Computed values

evGW0@r2SCAN gives BaSrSn2Te4 [P2/m] a theoretical smallest direct gap of 1.785 eV. AM05+U gives CdCo2O3 [P3m1] (remark: not the ground state) a theoretical band gap of 0.00 eV. r²SCAN gives Pb3P4 [P-43m] a bulk modulus of 35 GPa. r²SCAN predicts that AgCuTlInS4 [I-4] (on the lattice of AgCuTlInSe4) has a lowest optical phonon at the zone centre (negative if imaginary) of 39.10 cm⁻¹. DD-RSH-CAM gives Ra3SrSe4 [Cmmm] (on the lattice of Ra3SrS4) a theoretical smallest direct gap of 3.379 eV. HSE gives Sc2Mn3Ir [R-3m] (remark: doubtful: it relaxed to a cell whose proportions differ from the given one's by over 8%) a net magnetic moment of 1.85 μB per atom. GAM gives LaYSb [P4/nmm] a density of states within about 0.4 eV of the Fermi level of 1.587 states/eV per atom. GGA-PBEsol gives Ca4SnPbTe6 [C2/m] (remark: doubtful) a mean electron effective mass of 0.14 electron masses. GGA-PBEsol gives Zr2Pt3In2 [R-3m] a lowest optical phonon at the zone centre (negative if imaginary) of 41.31 cm⁻¹. r²SCAN gives InAl3Sb2As2 [R3m] a formation energy of -0.38 eV per atom. r²SCAN predicts that La3Te2S [P-3m1] has a resistivity from phonons at 300 K (in the basal plane) of 50.92 μΩ cm, a resistivity from phonons at 300 K (along c) of 38.42 μΩ cm, an electron-phonon coupling constant λ of 0.453 and an electrons' mean free path at 300 K of 4.315 nm. vdW-DF-C09 predicts that ditantalum silicide [I4/mcm] has a volume of 15.9 Å³ per atom. vdW-DF-C09 predicts that germanium telluride [Cmcm] (remark: doubtful: it relaxed to a cell whose proportions differ from the given one's by over 8%) has a density of states within about 0.2 eV of the Fermi level of 0.238 states/eV per atom and a mean Fermi velocity of 5.131 10⁵ m/s. DFT-LDA gives LiBaSb [P6_3/mmc] a formation energy of -1.06 eV per atom. rVV10 gives Bi4As2Se3 [P-3m1] a formation energy of -0.19 eV per atom. GGA-PBEsol gives CsLuTe2 [R-3m] a volume of 36.6 Å³ per atom. PET-MAD-S 1.6 (machine-learned potential) gives Sr6Mg3ZnCu2 [Cmmm] a bulk modulus of 26 GPa. vdW-DF3-opt1 predicts that Ba3HfSn2O9 [P-3m1] has a volume of 14.3 Å³ per atom. PET-MAD-S 1.6 (machine-learned potential) predicts that ScCuSi [P6_3/mmc] has a lowest optical phonon at the zone centre (negative if imaginary) of -118.0 cm⁻¹. r2SCAN+rVV10+SOC predicts that LiTlBr2 [Cmcm] has a hole mass (harmonic mean over directions) of 0.699 m_e. r²SCAN gives Ba4SrTe5 [R-3m] (+3.6% uniaxial strain along [0001]) an energy relative to the unstrained cell of 6.033 meV/atom and a uniaxial stress, positive in tension of 1.301 GPa. r²SCAN gives MgAgBi [P4/nmm] a lowest optical phonon at the zone centre (negative if imaginary) of 29.71 cm⁻¹. GGA-PBEsol predicts that CdIn4As4Se [R3m] has an elastic constant C44 of 20.54 GPa, a Poisson's ratio (Hill average) of 0.310, a longitudinal speed of sound in a polycrystal of 3.925 km/s, a transverse speed of sound in a polycrystal of 2.059 km/s and an elastic Debye temperature of 225.2 K. r²SCAN predicts that In3PAsBi [Imm2] (remark: without LO-TO splitting) has a highest zone-center phonon frequency of 281 cm⁻¹.